- C_O near the a-Al$_2$O$_3$/bixbyite In$_2$O$_3$(001) interface, at a depth of 0.4 Å in amorphous Al$_2$O$_3$ from interface 1: TASK (remark: one site in one model; a metastable level in HSE06; includes a wider rearrangement of the stack; the same calculation in HSE06 missed its lab check) +5/+4 transition level above the VBM of bixbyite In$_2$O$_3$ 0.35 eV, +4/+3 transition level above the VBM of bixbyite In$_2$O$_3$ 2.41 eV, +3/+2 transition level above the VBM of bixbyite In$_2$O$_3$ 1.93 eV, +2/+1 transition level above the VBM of bixbyite In$_2$O$_3$ 1.87 eV, 0/-1 transition level above the VBM of bixbyite In$_2$O$_3$ 1.52 eV